low quartz (SiO2), Hf_{Si}–Na_{i} complex, overall spin moment 1 μB when the defect charge is 0, 0 μB when it is -1
functional: r²SCAN
remark: one charge is never the lowest (negative U); from an extrapolated curve; such values missed their lab check
structural relaxation energy of the q = -1 state from the atomic positions of the q = 0 state: 2.78 eV